Computed values

wurtzite AlN (P63mc), Sc on Al's site next to Zr on Al's site, charge -1, spin 1, about Cs symmetry, nucleus: Sc with 4 N at 2.07 to 2.13 Å, part of the defect, 2.79 Å from the atom with the most spin by DD-PBE0 on HSE06 geometries (remark: transition-metal guests' couplings missed their lab check; the orbital term is left out, and may be large) => isotropic ⁴⁵Sc hyperfine coupling a 0.43 MHz, axial ⁴⁵Sc hyperfine coupling b (A∥ = a + 2b) 7.29 MHz
4H-SiC (P63mc), Mg on Si's site next to Sc on Si's site, 4H polytype, charge -1, spin 1, on the hexagonal site of Si and the quasi-cubic site of Si, about C1 symmetry, nucleus: Sc with 4 C at 2.10 to 2.18 Å, part of the defect, 2.1 Å from the atom with the most spin by DD-PBE0 on HSE06 geometries (remark: transition-metal guests' couplings missed their lab check; the ground state is unsure) => isotropic ⁴⁵Sc hyperfine coupling a 14.4 MHz, axial ⁴⁵Sc hyperfine coupling b (A∥ = a + 2b) 13.6 MHz
monoclinic HfO2, H-Sc pair (H_i–Sc_Hf), charge -1, spin 1/2, about C1 symmetry, nucleus: Sc with 7 O at 2.10 to 2.23 Å and 1 H at 2.38 Å, part of the defect, 4.14 Å from the atom with the most spin by r2SCAN on HSE06 geometries (remark: transition-metal guests' couplings missed their lab check; this charge is never the stable one) => isotropic ⁴⁵Sc hyperfine coupling a -0.78 MHz, axial ⁴⁵Sc hyperfine coupling b (A∥ = a + 2b) -0.95 MHz
HfZrO4 (Pc), Sc on Hf's site next to a vacancy of O, polar orthorhombic phase, Hf and Zr in alternate (001) planes, charge +2, spin 1/2, on the O site with 2 Hf and 1 Zr at a mean 2.11 Å, about C1 symmetry, nucleus: Sc with 6 O at 2.05 to 2.24 Å, part of the defect, 2.24 Å from the atom with the most spin by PBEsol on HSE06 geometries (remark: transition-metal guests' couplings missed their lab check) => isotropic ⁴⁵Sc hyperfine coupling a -6.46 MHz, axial ⁴⁵Sc hyperfine coupling b (A∥ = a + 2b) 1.09 MHz
α-Al2O3, Sc atom occupying an Al lattice site (Sc_Al), charge +1, spin 1/2, about C1 symmetry, nucleus: Sc with 6 O at 1.98 to 2.12 Å, part of the defect, 4.29 Å from the atom with the most spin by DD-PBE0 on HSE06 geometries (remark: transition-metal guests' couplings missed their lab check) => isotropic ⁴⁵Sc hyperfine coupling a 4.71 MHz, axial ⁴⁵Sc hyperfine coupling b (A∥ = a + 2b) 1.53 MHz
monoclinic ZrO2, Sc atom occupying a Zr lattice site (Sc_Zr), charge 0, spin 1/2, about C1 symmetry, nucleus: Sc with 7 O at 2.06 to 2.35 Å, part of the defect, 2.2 Å from the atom with the most spin by PBEsol on HSE06 geometries (remark: transition-metal guests' couplings missed their lab check; a lower, rearranged state exists) => isotropic ⁴⁵Sc hyperfine coupling a -8.58 MHz, axial ⁴⁵Sc hyperfine coupling b (A∥ = a + 2b) -0.25 MHz